First-principles data

Within HSE, cobalt incorporated on the iridium sublattice (CoIr) in Zr3Ir in C2 (1 in 8) is found to have a density of states within about 0.4 eV of the Fermi energy of 0.859 states/eV per atom.
Neutral tin on the antimony site (SnSb) in MnSnSb2O8 in Cmmm (24-atom cell) was studied in GGA-PBEsol (remark: not the ground state), where its density of states within about 0.4 eV of the Fermi energy equals 0.181 states/eV per atom, its spin polarization near the Fermi level equals 71.02 %, its total spin moment per cell equals 8.738 μB and its largest atomic spin magnetic moment equals 3.824 μB.